Formula & Space group & System & lab value & Theory & Calculated largest eigenvalue gap in the neighborhood of the Fermi level [eV] & Calculated electronic gap between occupied and empty levels [eV] \\
\hline
Mg2ZnO3 & P-3m1 & neutral Mg-on-Zn antisite, 48-atom cell & - & PBEsol & 3.079 & 3.079 \\
Cl3RbV & P6_3/mmc & S_Cl defect, 16.7% S & - & r2SCAN & 0.341 & 0.000 \\
O8SiSn3 & R-3 & Bi_Sn defect, 1 in 6 & - & HSEsol & 1.970 & 0.000 \\
theta-Al2O3 & - & neutral V_O defect (site 1 of 3), 30-atom cell & undoped Al2O3 (θ, C2/m): band gap 7.4 eV & revPBE+D3 & 3.365 & 3.365 \\